- α-cristobalite SiO2(101) with a single-silanol surface concentration of 4.9 × 10¹⁴ cm⁻², reaction O-WF4(OH)* + H2O → O-WF3(OH)2* + HF (co-reactant's ligand exchange; following O-H* + WF6 → O-WF5* + HF and then O-WF5* + H2O → O-WF4(OH)* + HF; the grafted W is bonded to one O of the surface), periodic cell with a 1.63 nm² cross section: RPBE//r²SCAN+rVV10 (remark: r2SCAN+rVV10 missed its lab check on barriers) E_act (adsorbed reactants → TS) 1.32 eV, transition-state energy relative to the separated reactants 0.90 eV, reverse energy barrier from the product state before desorption 0.79 eV